Simulation summary

Q: What does HSE12 give for the (0 1 0) facet of strontium zinc oxide (SrZnO2) in No. 62 (5.0 Å film)?
A: The ionization potential is 5.09 eV.

Task: estimate the PBE0@PBE result for AlGa3N4(0 1 0) in No. 8 (7.9 Å film).
Answer: ionization potential 6.97 eV

Q: What does r²SCAN+D3(BJ)-ATM give for the (0 1 0) facet of lithium orthoniobate (Li3NbO4) in No. 31 (11.2 Å film)?
A: The ionization potential is 6.61 eV.

Task: estimate the PBEsol result for the (1 0 0) facet of ferric arsenate (FeAsO4) in No. 31 (11.6 Å film) (remark: not the ground state).
Answer: ionization potential 6.79 eV

Q: What does HISS+SOC give for In2PSb(0 1 0) in No. 8 (10.9 Å film)?
A: The ionization potential is 5.34 eV.

Q: What does r²SCAN-L give for a neutral tellurium-on-sulfur antisite defect in a sheet of Ga3In3STe5 (60-atom cell) (remark: doubtful)?
A: The ionization potential is 5.27 eV.

Q: What does HSE06 give for Sb3Sc2Y(1 0 0) in No. 139 (4.2 Å film)?
A: The ionization potential is 4.79 eV.

Task: estimate the LDA result for BaNbO6Rh(11-20) in No. 149 (10.5 Å film).
Answer: ionization potential 5.89 eV

Task: estimate the r²SCAN+rVV10 result for the (1 0 1) facet of iron indium selenide (FeIn2Se4) in No. 121 (15.4 Å film).
Answer: ionization potential 5.22 eV

Task: estimate the HISS result for BiCaO3(0 1 0) in No. 14 (12.0 Å film).
Answer: ionization potential 6.46 eV

Q: What does LDA give for a two-dimensional crystal of Cl6MgV2 in No. 12 (1 layer) (remark: not the ground state)?
A: The ionization potential is 4.63 eV.

Q: What does HISS give for a two-dimensional crystal of AgP2ScSe6 in No. 163 (1 layer)?
A: The ionization potential is 6.71 eV.